PtIr4Rh4 (I4/mmm), 193Ir Mössbauer resonance
functional: r²SCAN
QS(Ir): -0.36 mm/s
main component Vzz of the EFG tensor at Ir: -2.33 ×10²¹ V/m²
Ir quadrupolar asymmetry parameter ηQ: 0.06

OsMnRbO6 (P312)
functional: r²SCAN
main component Vzz of the EFG tensor at Os: -30.5 ×10²¹ V/m²
Os quadrupolar asymmetry parameter ηQ: 0.19
absolute value of the nuclear quadrupole coupling constant of osmium: 635 MHz
position of the highest-frequency peak in the osmium NQR spectrum: 319 MHz

Ga4InSb5 (R3m)
functional: r2SCAN+rVV10
root-mean-square displacement of In along one axis at 0 K: 0.044 Å
root-mean-square displacement of Ga along one axis at 0 K: 0.046 Å
root-mean-square displacement of Sb along one axis at 0 K: 0.040 Å

BTe (R-3m)
functional: HSE06 + SOC
Seebeck coefficient at zero doping and T = 900 K: -59 μV/K